DFT results

| Compound | Case | Functional | Remark | ΔE_B(Ta 4f7/2) relative to the substrate line [eV] |
|---|---|---|---|---|
| structurally distorted (100)-oriented cubic TaN with a bare surface | surface Ta atom (bonded to 5 N, and to C of the adsorbate; 0.6 Å below the adsorbate-free surface's top heavy atom; one of 3 alike) beside intact adsorbed aniline, coverage 0.65 × 10¹⁴ cm⁻² | PBEsol ΔSCF on r2SCAN+rVV10 geometries | its lab check passed, but had no case like this; the thin slab distorts; the surface is metastable, as it has a lower form; the slab is probably too thin, so it may be 0.4 eV off | -0.21 |